Simulation summary

compound; symmetry; case; theory; remark; result
HfO₂; -; recoiling O atom, monoclinic baddeleyite structure, axes a < b < c, β = 99°, bonded to 3 Hf, 192-atom cell at 0 K, kicked along [0.79 -1 0.68], 33° from pointing at a bonded neighbour, on a line that passes 1.0 Å from the O atom 2.6 Å ahead, one trajectory after a recoil of 29.7 eV; HSE06 on r²SCAN geometries; not checked against measurements; energy stored in the relaxed damage 5.28 eV
hexagonal SiC; P6₃mc; recoiling Si atom, 4H polytype, on one of the polytype's inequivalent sites, bonded to 4 C, 192-atom cell at 0 K, kicked along [0.71 0.07 -0.78 1], 22° from pointing at a bonded neighbour, on a line that passes 0.7 Å from the C atom 1.8 Å ahead; r²SCAN molecular dynamics; not checked against measurements; energy stored in the relaxed damage (after a recoil of 74 eV) 24.20 eV
Si₃N₄; -; recoiling Si atom, β-Si3N4 structure, bonded to 4 N, 182-atom cell at 0 K, kicked about 3° off [-1010], 55° from pointing at a bonded neighbour, on a line that passes 0.9 Å from the N atom 3.2 Å ahead, one trajectory after a recoil of 74 eV; HSE06 on r²SCAN geometries; not checked against measurements; energy stored in the relaxed damage 16.83 eV
SiO₂; -; recoiling O atom, α-quartz structure, bonded to 2 Si, 180-atom cell at 0 K, kicked about 3° off [0001], 68° from pointing at a bonded neighbour, on a line that passes 1.2 Å from the O atom 3.0 Å ahead, one trajectory after a recoil of 14.3 eV; r²SCAN; not checked against measurements; energy stored in the relaxed damage 7.82 eV